Computed values

r2SCAN run on intermetallic YSn4 (space group Imma) finished: Im ε_inter at ħω = 0.5 eV = 153, Im ε_inter at ħω = 0.75 eV = 104, Im ε_inter at ħω = 1 eV = 78, Im ε_inter at ħω = 1.25 eV = 59, Im ε_inter at ħω = 1.5 eV = 42, Im ε_inter at ħω = 2 eV = 24
r2SCAN run on CaMgZnF6 (calcium magnesium zinc fluoride) (space group P-31c) finished: me* in the ab plane = 0.56 m0, electron effective mass along c = 0.60 m0
r2SCAN+U shifted to the HSE06 gap run on Zn2TiWO6 (zinc titanium tungsten oxide) (space group R3) finished: refractive index perpendicular to the c axis at 589 nm = 2.05, c-axis refractive index at 589 nm = 2.41
r2SCAN run on La2ZnSi3 (lanthanum zinc silicide) (space group Fmmm) finished: mean interband ε″ (800–2500 nm) = 37
r2SCAN run on intermetallic Ti6Ni5Ga (space group P-1) finished: volume per atom = 13.8 A^3/atom
r2SCAN run on AcFeCoB2 (actinium iron cobalt boride) (space group I-4m2) finished: volume per atom = 14.3 A^3/atom
r2SCAN run on intermetallic SrZnGaAl2 (space group Imm2) finished: volume per atom = 20.9 A^3/atom
r2SCAN+rVV10 run on ZnRu(NH3)4(NO)(OH)Cl4 (space group Cmc21) finished: volume per atom = 11.2 A^3/atom
r2SCAN run on Ta4Fe4Si7 (tantalum iron silicide) (space group I4/mmm) finished: volume per atom = 13.1 A^3/atom
r2SCAN+rVV10 run on Rb2PbU3S8 (rubidium lead uranium sulfide) (space group R3m) finished: ΔE_hull = 90 meV/atom, cohesive energy (E_coh) = 4.91 eV per atom, density ρ = 4.96 g/cm^3, DFT+SOC formation energy = -1.511 eV per atom
r2SCAN run on Y5Cu2Bi (space group I4/mcm) finished: formation enthalpy = -0.41 eV per atom
r2SCAN run on Rb3HgZn2F9 (rubidium mercury zinc fluoride) (space group P-3m1) finished: Vzz(Zn) = 0.32 ×10²¹ V/m², Zn quadrupolar asymmetry parameter ηQ = 0.00, size of the Zn NMR quadrupolar coupling CQ = 0.945 MHz, highest Zn NQR frequency = 0.284 MHz
r2SCAN+U run on PbCo3(P2O7)2 (space group P21/c) finished: modulus of rigidity = 46.8 GPa, modulus of elasticity in tension = 121 GPa, Poisson's ratio (μ) = 0.30, density ρ = 4.71 g/cm^3, bulk modulus of elasticity = 97.3 GPa, universal anisotropy = 0.27
r2SCAN run on ordered Hf0.25Zr0.75Fe (space group P4/mmm) finished: L* (CIELAB colour) = 78, CIELAB a* = 0.00, CIELAB b* = 2, C* = 2
HSE06 run on ordered CuIn0.5Ga0.5Se2 (space group I-42m) finished: calculated bandgap energy = 0.83 eV
r2SCAN run on CsCl-type LaCd (space group Pm-3m) finished: real part of the relative permittivity at 633 nm = -4.4, dielectric loss factor ε″ at 633 nm wavelength = 18
r2SCAN+U run on cebaite Ba3Ce2(CO3)5F2 finished: effective electron mass in the b direction = 44 m0
r2SCAN run on TlCuPaS4 (thallium copper protactinium sulfide) (space group P21/m) finished: n(Pa 5f) per atom summed over filled states = 1.7, protactinium 5f band centre (filled states only, Fermi level at zero) = -1.99 eV, n(S 3p) per atom summed over filled states = 4.4, sulfur 3p band centre (filled states only, Fermi level at zero) = -3.26 eV
r2SCAN run on intermetallic Ca3CuAl3Sn2 (space group P-62m) finished: 450 nm reflectance = 54 %, 550 nm reflectance = 57 %, 633 nm reflectance = 58 %, 650 nm reflectance = 59 %
r2SCAN+U run on Zn2VO4 (zinc vanadium oxide) (space group C2/m) finished: electron effective mass m* = 3.70 m0
r2SCAN+U run on Ca2SnVO6 (calcium tin vanadium oxide) (space group P21/c) finished: magnetization = 0.10 T
r2SCAN run on intermetallic Y6NiRu (space group Pmc21) finished: formation enthalpy = -0.23 eV per atom
r2SCAN run on ThCo2Ge2 (thorium cobalt germanide) (space group I4/mmm) finished: n(Ge 4s) per atom summed over filled states = 1.3, germanium 4s band centre (filled states only, Fermi level at zero) = -9.21 eV, n(Ge 4p) per atom summed over filled states = 2.9, germanium 4p band centre (filled states only, Fermi level at zero) = -3.39 eV
r2SCAN run on ScRuSb (scandium ruthenium antimonide) (space group P-62m), 121Sb Mössbauer effect finished: average Mössbauer isomer shift (IS) referenced to InSb = 2.71 mm/s